CaCr2Se4 [P2/m], V substituting for Cr (site 2 of 2), 1 in 8
functional: PBE0
net spin magnetisation per cell: 23 μ_B
maximum site-projected spin moment: 3.169 μ_B

Co6CuAg [Pmm2]
functional: PBEsol
bulk modulus B0: 202 GPa

tetragonal Nb-V-Pt compound Nb₁₄VPt [P4/mmm, #123], Ti-for-Nb substitution (site 1 of 5), sublattice concentration 1/28
functional: HSE12s
DOS within ~0.4 eV of EF: 0.941 states/eV per atom

tetragonal Mg-La-Co compound MgLa₂Co₂ [P4/mbm, #127], (101)-oriented surface, d_slab = 8.7 Å
functional: OFR2
remark: doubtful: it includes the strain energy of another functional's geometry
surface energy γ: 0.7 J/m2

Y2PdIn8 [P4/mmm], Sn substituting for In (site 1 of 3), 1 in 24
functional: PBEsol
energy of substitution: -0.1 eV

orthorhombic Mo-Ni compound MoNi₂ [Cmcm, #63]
functional: PBEsol
remark: without LO-TO splitting
highest Γ-point phonon frequency: 283 cm-1

monoclinic La₄BiAs₂Se [P2/m, #10], neutral As-on-Se antisite, 32-atom cell, chemical potentials of the pure elements
functional: PET-MAD-S 1.6 (machine-learned potential)
formation enthalpy: 1.2 eV

tetragonal neptunium arsenide NpAs₂ [P4/nmm, #129], (100)-oriented surface, d_slab = 5.9 Å
functional: LDA
DOS within ~0.2 eV of EF: 3.172 states/eV per atom
spin polarization P close to the Fermi level: 65.74 %
maximum site-projected spin moment: 3.483 μ_B

rhombohedral Zr-V-W compound Zr₂V₃W [R3̄m, #166]
functional: BEEF-vdW
DOS within ~0.4 eV of EF: 1.418 states/eV per atom

orthorhombic Cr-Ir compound CrIr [Pmma, #51]
functional: HSE06
remark: doubtful
⟨vF⟩: 5.012 10⁵ m/s

monoclinic cesium cadmium indium phosphide CsCdInP₂ [C2/m, #12], (100)-oriented surface, d_slab = 13.7 Å
functional: HSE06
CBM depth below vacuum: 2.5 eV

monoclinic lanthanum iridium oxide La₅Ir₂O₁₂ [C2/m, #12], neutral O vacancy defect (site 1 of 4), 38-atom cell, chemical potentials of the pure elements
functional: HSE06
remark: doubtful: it includes the strain energy of another functional's geometry
formation enthalpy: 3.1 eV